DFT results

formula	symmetry	case	functional	magnetic moment per atom [μB per atom]	lab value
cubic manganese germanide Mn3Ge	Fm-3m	-	r2SCAN+rVV10	2.52	Mn3Ge (D0_22, I4/mmm): saturation moment per atom 0.23 μB (298 K, composition Mn3.4Ge)
rhombohedral Nb-Mn-Sn compound Nb2Mn3Sn	R-3m	-	r2SCAN+rVV10	0.93	-
IrNiCu	P3m1	on the lattice of CoNiCu	PBEsol+SOC	0.17	-
cubic niobium nickel germanide NbNiGe	F-43m	lattice parameters set to NbNiSn values	TM	0.00	-